RbScTi₂O₆ (rubidium scandium titanium oxide) in C2/c, No. 15 | r²SCAN | formation energy -3.17 eV/atom
BaSr₄Tl₅ intermetallic in P4/mmm, No. 123 | r²SCAN | formation energy -0.53 eV/atom